Computed values

Calculations on MnCoB4 (space group Pmm2) with LDA yield a density of states within about 0.2 eV of the Fermi level of 0.266 states/eV per atom.
Calculations on the (111) surface plane of Te (space group Pm-3m) (10.9 Å film) with LDA (remark: doubtful) yield a density of states within about 0.2 eV of the Fermi level of 0.204 states/eV per atom.
Calculations on the (100) surface plane of MnP-type PdSi (space group Pnma) (8.4 Å film) with r2SCAN yield a density of states within about 0.2 eV of the Fermi level of 0.340 states/eV per atom.
With r2SCAN, we obtain for a (10-10) film of Pd (about 14 Å thick, with Ru for the outermost Pd) a density of states within about 0.2 eV of the Fermi level of 1.118 states/eV per atom, a spin polarisation near the Fermi level of -55.96 % and a largest spin moment on one atom of 2.474 μB.
Calculations on MnNiTe2 (space group P-3m1) with WC yield a density of states within about 0.2 eV of the Fermi level of 0.509 states/eV per atom, a mean Fermi velocity of 4.469 10⁵ m/s, a spin polarisation near the Fermi level of 34.21 % and a largest spin moment on one atom of 3.852 μB.
With PBE, we obtain for the (100) surface plane of β-AgMgSb (11.1 Å film) a density of states within about 0.2 eV of the Fermi level of 0.164 states/eV per atom.
Calculations on the (10-10) surface of RhCo (space group R-3m) (4.5 Å film) with LDA yield a density of states within about 0.2 eV of the Fermi level of 1.677 states/eV per atom, a spin polarisation near the Fermi level of -14.86 % and a largest spin moment on one atom of 1.850 μB.
Calculations on the (100) surface plane of Hf3Zr2TiN6 (space group C2/m) (4.7 Å film) with r2SCAN yield a density of states within about 0.2 eV of the Fermi level of 0.601 states/eV per atom.
With PBE, we obtain for the (101) surface plane of SrRh2Ge2 (space group I4/mmm) (3.9 Å film) a density of states within about 0.2 eV of the Fermi level of 0.770 states/eV per atom.
With PBE, we obtain for the (10-10) surface plane of TiTaC2 (space group R-3m) (5.4 Å film) a density of states within about 0.2 eV of the Fermi level of 0.630 states/eV per atom.
With PBE, we obtain for the (100) surface plane of Ga3SbS4 (space group I4/mmm) (5.5 Å film) (remark: doubtful) a density of states within about 0.2 eV of the Fermi level of 0.363 states/eV per atom.
With r2SCAN+D3(BJ)-ATM, we obtain for Ru2B3 (space group P63/mmc) a density of states within about 0.2 eV of the Fermi level of 0.191 states/eV per atom.
With revPBE, we obtain for the (11-20) surface plane of θ-TaN (space group P-6m2) (7.3 Å film) a density of states within about 0.2 eV of the Fermi level of 0.525 states/eV per atom.
Calculations on a (001) film of In (about 9 Å thick, with Ga for the outermost In) with PBE (remark: doubtful) yield a density of states within about 0.2 eV of the Fermi level of 0.385 states/eV per atom.
Calculations on the (010) surface of PtPdSi2 (space group Pmc21) (6.1 Å film) with PBE yield a density of states within about 0.2 eV of the Fermi level of 0.475 states/eV per atom.
With r2SCAN, we obtain for the (100) surface of TiNbGeSi3 (space group C2) (4.2 Å film) a density of states within about 0.2 eV of the Fermi level of 0.445 states/eV per atom.
Calculations on the (111) surface plane of Cu3Au-type MnPt3 (20.1 Å film) with r2SCAN yield a density of states within about 0.2 eV of the Fermi level of 0.709 states/eV per atom, a spin polarisation near the Fermi level of 9.20 % and a largest spin moment on one atom of 4.193 μB.
Calculations on a 2D sheet of Sc2SeTe2 (space group R-3m) (3 layers) with optB88-vdW yield a density of states within about 0.2 eV of the Fermi level of 0.084 states/eV per atom.
Calculations on 2H-TaS2 (space group P6_3/mmc) with PBE+D3(BJ) yield a density of states within about 0.2 eV of the Fermi level of 0.740 states/eV per atom.
With PBE+D3(BJ), we obtain for a 2D sheet of CuGaSTe (space group Pm) (1 layer) a density of states within about 0.2 eV of the Fermi level of 0.426 states/eV per atom.
Calculations on Nb2Cr2CN (space group P4mm) with PBEsol yield a density of states within about 0.2 eV of the Fermi level of 0.404 states/eV per atom, a shear modulus (Hill average) of 173.5 GPa, a Young's modulus (Hill average) of 436.0 GPa, an elastic constant C11 of 547.0 GPa, an elastic constant C12 of 230.1 GPa and an elastic constant C13 of 151.6 GPa.
Calculations on the (001) surface plane of B20 MnSi (space group P2_13) (4.5 Å film) with PBEsol yield a density of states within about 0.2 eV of the Fermi level of 0.656 states/eV per atom, a spin polarisation near the Fermi level of -19.92 % and a largest spin moment on one atom of 2.842 μB.
With PW91, we obtain for the (111) surface plane of L12 ScIn3 (10.3 Å film) a density of states within about 0.2 eV of the Fermi level of 0.540 states/eV per atom.
With LDA, we obtain for the (100) surface plane of Pt2GeSi (space group Pmn2_1) (5.4 Å film) a density of states within about 0.2 eV of the Fermi level of 0.474 states/eV per atom.
With PBE, we obtain for the (100) surface of TiVO4 (space group I-4m2) (5.7 Å film) a density of states within about 0.2 eV of the Fermi level of 0.231 states/eV per atom, a spin polarisation near the Fermi level of 67.68 % and a largest spin moment on one atom of 0.668 μB.
With PBEsol, we obtain for the (010) surface plane of TiW (space group Cmmm) (11.4 Å film) a density of states within about 0.2 eV of the Fermi level of 1.437 states/eV per atom.
Calculations on the (110) surface plane of TiNi2Al (space group Fm-3m) (8.3 Å film) with r2SCAN yield a density of states within about 0.2 eV of the Fermi level of 0.671 states/eV per atom.
With PW91, we obtain for NbRu2Al (space group P4/mmm) a density of states within about 0.2 eV of the Fermi level of 0.327 states/eV per atom.
Calculations on CrSb2 (space group Pnnm) with r2SCAN (remark: not the ground state) yield a density of states within about 0.2 eV of the Fermi level of 0.248 states/eV per atom, a spin polarisation near the Fermi level of -23.17 % and a largest spin moment on one atom of 3.154 μB. In experiments on it, the ordered moment is 1.94 μB (marcasite/loellingite type, for Cr, 4 K, neutron diffraction).
Calculations on PtCu4 (space group Immm) with PBEsol yield a density of states within about 0.2 eV of the Fermi level of 0.365 states/eV per atom.
Calculations on the (100) surface of WP2 (space group Cmc21) (9.5 Å film) with r2SCAN yield a density of states within about 0.2 eV of the Fermi level of 0.555 states/eV per atom.
Calculations on a (100) film of MnAlGe (about 8 Å thick) with PBEsol yield a density of states within about 0.2 eV of the Fermi level of 0.650 states/eV per atom, a spin polarisation near the Fermi level of -12.21 % and a largest spin moment on one atom of 2.541 μB.